Computed values

bare Ti(0001), surface Ti atom (bonded to 2 H and 9 Ti, and to 2 C of the adsorbate; 0.5 Å above the adsorbate-free surface's top heavy atom) beside reacted SiMe3(NHSiMe3) (split into C6H12NSi2 (on Ti) and 7 × H (on Ti)), coverage 0.84 per nm² by PBEsol ΔSCF on r2SCAN+rVV10 geometries (remark: its lab check passed, but had no case like this; other products may be lower) => Ti 2p3/2 core-level binding energy relative to E_F (calibrated against one experimental peak) 454.02 eV, Ti 2p3/2 core-level shift with respect to the substrate line 0.28 eV
bare C54-TiSi2(001), surface Ti atom (bonded to 8 Si, and to Cl and Mo of the adsorbate; level with the adsorbate-free surface's top heavy atom) beside intact adsorbed MoOCl4, coverage 0.64 per nm² by RPBE ΔSCF on r2SCAN+rVV10 geometries (remark: its lab check passed, but had no case like this; the thin slab distorts; the surface is metastable, as it has a lower form; partly dissociated, with a bond stretched by over 18%; its calibration, in a metal, may not carry over; at best metastable, as a reacted form is lower) => Ti 2p3/2 core-level binding energy relative to E_F (calibrated against one experimental peak) 454.03 eV
Cl-covered Si(100)-p(2×1) with all dimers doubly occupied (one Cl per dimer Si), Ti atom (in C4H12O4Ti; bonded to 4 O, and to Cl of the surface) of reacted Ti(OMe)4 (turned into C4H12ClO4Ti (with Cl from the slab, on Si)), 0.85 nm⁻² coverage by PBEsol ΔSCF on r2SCAN+rVV10 geometries (remark: its lab check passed, but had no case like this; its calibration, in a metal, may not carry over; other products may be lower; less sure, as electrons probably drifted into a level that the hole pulls down; less sure for a transition metal in a compound) => Ti 2p3/2 binding energy (referenced to the vacuum level of the adsorbate-free surface, calibrated to one measured line) 462.33 eV
clean TiN(100) surface, surface Ti atom (bonded to 5 N, and to N of the adsorbate; 0.3 Å above the adsorbate-free surface's top heavy atom) beside the adsorbed product of the step SiH3* → SiH2* + H* (earlier: SiH3(NiPr2) dissociates at its bond to NiPr2), 0.86 nm⁻² coverage by r2SCAN ΔSCF on r2SCAN+rVV10 geometries (remark: its lab check passed, but had no case like this; its calibration, in a metal, may not carry over; the product may have lower forms) => Ti 2p3/2 core-level binding energy relative to E_F (calibrated against one experimental peak) 455.32 eV
clean anatase TiO2(101) surface, surface Ti atom (bonded to 5 O, and to F of the adsorbate; 0.5 Å below the adsorbate-free surface's top heavy atom; one of 2 alike) beside reacted NF3 (split into NO (with O from the slab, with no bond to the surface) and 3 × F (on Ti)), 0.86 nm⁻² coverage by PBEsol ΔSCF on r2SCAN+rVV10 geometries (remark: its lab check passed, but had no case like this; its calibration, in a metal, may not carry over; other products may be lower; less sure for a transition metal in a compound) => Ti 2p3/2 binding energy (referenced to the vacuum level of the adsorbate-free surface, calibrated to one measured line) 463.25 eV
Ti3AlC(001)/m-HfO2(001)/Ti3AlC(001) MIM structure, Ti atom (bonded to 2 C at 2.02 Å, 1 F at 2.14 Å and 2 Al at 2.77 to 2.88 Å; bonded to the added F; 2.1 Å into the electrode from the electrode's other outer plane) at interstitial F (4.1 Å into the electrode from the electrode's outer plane) in a stack by LAK ΔSCF on r2SCAN geometries (remark: atoms' shifts narrowly missed their lab check; one small model of the interface; the stack's own moments are left out) => Fermi-level-referenced Ti 2p3/2 binding energy (calibrated with one measured line) 454.19 eV, Ti 2p XPS peak shift on the binding-energy scale, measured from the mean position inside the defect-free electrode 0.07 eV
clean W(110), Ti atom (bonded to 4 Cl, and to 4 W of the surface) of intact adsorbed TiCl4, 0.88 nm⁻² coverage by r2SCAN ΔSCF on r2SCAN+rVV10 geometries (remark: its lab check passed, but had no case like this; its calibration, in a metal, may not carry over; at best metastable, as a reacted form is lower; less sure for a transition metal in a compound) => Ti 2p3/2 core-level binding energy relative to E_F (calibrated against one experimental peak) 454.43 eV